We ran DFT (PBEsol) on rhombohedral ScIn<sub>2</sub>Al<sub>2</sub>As<sub>5</sub> in R3m, #160 and found that its reciprocal of the direction-averaged inverse hole effective mass is 0.168 m_0. We ran DFT-LDA on monoclinic GeIBr<sub>2</sub> in C2/m, #12 and found that its reciprocal of the direction-averaged inverse hole effective mass is 2.204 m_0. When tetragonal AgSc<sub>4</sub>AlSe<sub>8</sub> in P-42m, #111 is calculated with r2SCAN meta-GGA, the reciprocal of the direction-averaged inverse hole effective mass is 1.183 m_0. We ran r2SCAN+rVV10 on monoclinic C<sub>3</sub>H<sub>3</sub>BrN<sub>2</sub>O<sub>3</sub> in P2<sub>1</sub>/m, #11 (-1% isotropic strain within the (001) plane) (remark: doubtful) and found that its reciprocal of the direction-averaged inverse hole effective mass is 2.619 m_0. We ran MS-B86bl on cubic Sr<sub>4</sub>SO<sub>3</sub> in P-43m, #215 (remark: doubtful) and found that its reciprocal of the direction-averaged inverse hole effective mass is 3.220 m_0. When rhombohedral ordered Sn0.5Ge0.5Sc2Se4 in R3m is calculated with DFT (PBEsol), the reciprocal of the direction-averaged inverse hole effective mass is 0.743 m_0 and the median of the energy distribution of optical transitions is 2.905 eV. When tetragonal ordered In<sub>0.8</sub>Ga<sub>0.2</sub>P in I-4, #82 is calculated with r2SCAN meta-GGA, the reciprocal of the direction-averaged inverse hole effective mass is 0.182 m_0. When tetragonal Rb<sub>2</sub>SnClBr<sub>5</sub> in I4mm, #107 is calculated with SCAN+rVV10 (remark: doubtful), the reciprocal of the direction-averaged inverse hole effective mass is 1.062 m_0. We ran DFT-LDA on rhombohedral UO<sub>2</sub>H<sub>2</sub> in R-3m, #166 and found that its reciprocal of the direction-averaged inverse hole effective mass is 0.709 m_0. Experimentally, TiO2 (anatase, I41/amd) has a hole mass of 0.8 m_e (298 K). We ran GFN1-xTB (tight binding) on brookite TiO<sub>2</sub> in Pbca, #61 and found that its reciprocal of the direction-averaged inverse hole effective mass is 3.042 m_0. When KScS2 in P63/mmc is calculated with r2SCAN meta-GGA, the reciprocal of the direction-averaged inverse hole effective mass is 0.601 m_0. When orthorhombic Li<sub>2</sub>SnS<sub>2</sub>Se in Cmc2<sub>1</sub>, #36 is calculated with DFT (PBEsol), the reciprocal of the direction-averaged inverse hole effective mass is 0.635 m_0, the G<sub>VRH</sub> is 12.08 GPa, the modulus of elasticity (Hill average) is 32.09 GPa, the polycrystalline Poisson's ratio ν (Hill average) is 0.328 and the longitudinal sound velocity v<sub>l</sub> (polycrystalline) is 3.787 km/s. When CuBiTe3 in Cmc21 is calculated with vdW-DF3-opt2 (remark: doubtful: the gap is so narrow that the bands may be inverted), the reciprocal of the direction-averaged inverse hole effective mass is 0.371 m_0. When rhombohedral NaLi<sub>2</sub>Rh<sub>3</sub>S<sub>6</sub> in R-3, #148 is calculated with vdW-DF-cx, the reciprocal of the direction-averaged inverse hole effective mass is 1.323 m_0. We ran rev-vdW-DF2 on monoclinic SnC<sub>2</sub>O<sub>4</sub> in C2/c, #15 (-1% isotropic strain within the (001) plane) (remark: doubtful) and found that its reciprocal of the direction-averaged inverse hole effective mass is 1.372 m_0. We ran DFT (PBEsol) on Sr2ZnPAs in Cmc21 (at 4 GPa) and found that its reciprocal of the direction-averaged inverse hole effective mass is 0.299 m_0 and its median of the energy distribution of optical transitions is 3.421 eV.